Computed values

Compound & Space group & Case & Theory & Remark & Result \\
\hline
hydroxylated monoclinic HfO$_2$(001) surface (7.6 bridging OH/nm²) & - & surface O atom (bonded to 2 Hf; accepting an H bond from N; 0.6 Å below the adsorbate-free surface's top heavy atom) beside reacted Zr(NMe2)4 (turned into C8H26N4Zr (with H2 from the slab, on O)), adsorbed at a surface density of 0.95 × 10¹⁴ per cm² & PBEsol ΔSCF on r2SCAN+rVV10 geometries & its lab check passed, but had no case like this; other products may be lower & O 1s core ionization energy (relative to the vacuum level of the surface with no adsorbate, calibrated using one experimental peak) 534.64 eV; O 1s relative binding energy (substrate line set to zero) -0.77 eV \\
Re6 adsorbed on clean wurtzite ZnO(10$\bar{1}$0) & - & most stable cluster geometry obtained, surface reaction not included & r2SCAN+rVV10 & this method missed its lab check; a larger cell may hold a lower, longer shape; rests on an intact structure that is metastable against reacting with the surface & energy gain per atom on clustering of isolated adatoms (positive if clustering is favorable) 3.02 eV; detachment energy of one atom to an isolated adatom 3.79 eV; formation energy per atom relative to the bulk metal 2.79 eV; average binding energy per atom of the supported cluster, free-atom reference (positive = bound) 5.17 eV; binding energy relative to separate adsorbed clusters of 4 and 2 atoms (positive if bound) 4.01 eV; binding energy relative to separate adsorbed clusters of 3 and 3 atoms (positive if bound) 5.45 eV \\
NF$_3$ adsorption on Si(100)-2×1 with a single F on each atom of every dimer & - & coverage 0.85 per nm², reacted: split into N (on Si) and 3 × F (on Si), 3 F-N bonds opened & r2SCAN+rVV10 & not checked against measurements; other products may be lower & energy of reactive adsorption from the gas phase, negative for exothermic adsorption -12.57 eV \\
SiO2 on the polar faces of 4H-SiC & - & C atom (bonded to 3 Si at 1.79 to 1.80 Å; 2.0 Å from the defect's centre; 5.9 Å into the 4H-SiC from the interface at the C face (000-1) of 4H-SiC) at a Si vacancy (charge -2; spin moment 2 μB; 3.8 Å into the 4H-SiC from the interface at the C face (000-1) of 4H-SiC) in a stack & PBEsol ΔSCF on HSE06 geometries & atoms' shifts narrowly missed their lab check; one small model of the interface; the mean of any spin-split line & C 1s binding energy shift with respect to the average in the interior of defect-free 4H-SiC -2.39 eV \\
the second transition state in the aqueous cleavage of the Si-O bond of Si(OH)F2-OSiH3 (a cluster model of SiO2) by HF & - & 2 further explicit waters, etchant at 1 mol/L, associative path; at this point: H transfer & ωB97M-V/SMD//B3LYP-D4 & - & Si–O(leaving group) Wiberg bond index 0.46; partial charge on the central Si from IAO population analysis 2.02 e; leaving O atom charge (IAO) -0.90 e \\
product complex of the gas-phase reaction Mo(N(CH3)2)4 + C6H5OH → Mo(OC6H5)(N(CH3)2)3 + HN(CH3)2 & - & singlet; second reactant: a molecular model of a phenolic hydroxyl; surface modeled: an oxidised carbon mask, or a resist & ωB97M-V//ωB97X-D3(BJ) & not checked against measurements & relative enthalpy at 298 K (vs. separated reactants) -76.9 kJ mol⁻¹ \\
Rh(111) (clean surface) & - & surface Rh atom (bonded to 9 Rh, and to Cl of the adsorbate; 0.1 Å above the adsorbate-free surface's top heavy atom; one of 7 alike) beside the adsorbed product of the step WCl4* → WCl3* + Cl* (earlier: WCl5 dissociates at its bond to Cl), adsorbed at a surface density of 1.01 × 10¹⁴ per cm² & r2SCAN on r2SCAN+rVV10 geometries & the product may have lower forms & atoms-in-molecules (AIM) charge on Rh in the ground state 0.06 e; Bader atomic charge q(Rh) in the core-hole final state, hole charge counted -0.07 e; full span of initial-state Rh 3d5/2 XPS shifts within the set of like atoms (highest − lowest) 0.11 eV \\
monoclinic Ga$_2$O$_3$ & - & S on the O site, threefold O site, two Ga_oct neighbors, charge +2, off-center S, free-carrier scattering neglected, 1e20 cm⁻³ defects & PBEsol (partly with r2SCAN force constants) + T-matrix and Boltzmann transport & the same calculation in r2SCAN missed its lab check on dopants that give free carriers & mean inverse phonon lifetime at 1.5 THz from the defect mass difference alone 0.024 ns⁻¹; mean inverse phonon lifetime at 2 THz from the defect mass difference alone 0.090 ns⁻¹; mean inverse phonon lifetime at 3 THz from the defect mass difference alone 0.36 ns⁻¹; mean inverse phonon lifetime at 4 THz from the defect mass difference alone 4.3 ns⁻¹; mean inverse phonon lifetime at 6 THz from the defect mass difference alone 14 ns⁻¹ \\
α-cristobalite SiO2(101) with 4.9 single silanols per nm² & - & band of the O-H stretch of weakly hydrogen-bonded OH bonded to Si (the higher in wavenumber of 2 such; 2 modes per cell) at the reacting site before the step O-HfCl3* + O → O-HfOCl2* + Cl (earlier: HfCl4 binds at O-H and loses Cl as HCl), 1.6 nm² cell & r2SCAN+rVV10 & such values missed their lab check in r2SCAN+rVV10 & intensity-weighted mean harmonic frequency 3781 cm-1; harmonic wavenumber ν̃ of the deuterated analogue (D instead of H) 2754 cm-1 \\
protolytic ligand substitution of SnCl$_4$(g) with HN(CH$_3$)$_2$(g) that produces Sn(N(CH$_3$)$_2$)Cl$_3$(g) and releases HCl(g) & - & - & ωB97M-V//ωB97X-D3(BJ) & - & quantum tunnelling correction factor at 100 °C from the Eckart model for the highest transition state 1; quantum tunnelling correction factor at 200 °C from the Eckart model for the highest transition state 1; quantum tunnelling correction factor at 300 °C from the Eckart model for the highest transition state 1; quantum tunnelling correction factor at 400 °C from the Eckart model for the highest transition state 1 \\
TiSi & Pnma, orthorhombic & interstitial Br diffusion, kick-out configuration with Br in place of Si at the energy minimum, transport along the fastest axis [010], HBr/H$_2$ atmosphere with 1 bar of each gas, hypothetical dilute solution with no compound forming & PBEsol + harmonic transition-state theory on rescaled r2SCAN geometries and vibrations & not checked against measurements; the lowest interstitial has a host atom off its site, which may take a high barrier to reach; in the undisturbed crystal it would dissolve less, bind to vacancies more strongly and perhaps move faster; the small cell strains the interstitial, raising its energy; the small cell strains the saddle, raising its energy; one saddle of the network is mostly a move of host atoms, with an assumed prefactor; reaching this path from the most stable site may cost more & log₁₀[Φ/(atoms m⁻¹ s⁻¹)] at 100 °C -91.0; log₁₀[Φ/(atoms m⁻¹ s⁻¹)] at 400 °C -43.1; log₁₀[Φ/(atoms m⁻¹ s⁻¹)] at 800 °C -20.8 \\
Ta & Im-3m & Si on Ta's site at the 1/2⟨111⟩ 71° mixed dislocation, Burgers vector 1/2⟨111⟩, line along ⟨111⟩, glide plane (110), one defect per 8.5 Å of line & GGA-PBEsol & the same calculation in r2SCAN missed its lab check & dislocation binding energy E$_b$ (E$_b$ > 0 means attraction) 1.14 eV \\
the aqueous cleavage of the Sn-O bond of Sn(OH)2F-OSn(OH)3 (a cluster model of SnO2) by HCl & - & 3 further explicit waters, etchant at 1 mol/L, its parts already together, a path on which the metal first binds the new group & ωB97M-V/C-PCM//B3LYP-D4 & this method missed its lab check; the change with temperature is unreliable; the metal has fewer neighbors than in many solids, so may react far more easily than its film; the metal may hold too few waters; ωB97M-V's barriers on metals are below measured ones; forms with a further bridge, which can be much lower, were left out & log10 k (Eyring, per bond, k in s⁻¹, 80 °C, 1 M preassociated etchant) 5.2 \\
a-In–Ga–Zn–O with cation ratio In:Ga:Zn = 2:3:1 & - & O atom (bonded to 3 Ga; 2.64 Å from the defect) at an O vacancy with one H 3.0 Å away (charge -1; as H on metal; the missing O was bonded to 2 Ga and 1 Zn; the metals nearest to the vacant site are Zn at 1.8 Å, In at 2.0 Å, In at 2.5 Å, Ga at 3.3 Å and Ga at 3.5 Å) & LAK on r2SCAN geometries & such values missed their lab check; a learned potential made the glass; metals trap two of the electrons, and in HSE06 such forms are almost never as stable as charge +1; includes a lasting rearrangement of the glass & ¹⁷O NMR quadrupolar coupling parameter C_Q 5.76 MHz \\
EtSH adsorbed on GaN(10-10), with one OH on each top Ga and one H on each top N & - & molecularly adsorbed at 1.01 per nm² & HSE06-D3//r2SCAN+rVV10 & not checked against measurements & E$_{slab}$+ads − E$_{slab}$ − E$_{ads}$,free -0.55 eV \\
2H-MoS$_2$ (P63/mmc) with 6.25% of the S atoms replaced by Br (2.3×10²¹ cm⁻³) & - & neutral dopants periodically arranged in the layered bulk, cell fixed to the undoped r2SCAN+rVV10 one, spin-orbit interaction omitted & HSE06 on r2SCAN+rVV10 geometries & not checked against measurements; unreliable, as the coarse k-mesh may polarize the carriers falsely & VB edge exchange splitting (minority spin minus majority spin) 0.104 eV \\